Calculated properties

At the optB88-vdW level, D023 ZrAl3 shows a theoretical bandgap energy of 0.00 eV. Experimentally, ZrAl3 (I4/mmm) has a band gap of 0 eV (tetragonal, a metal, no gap).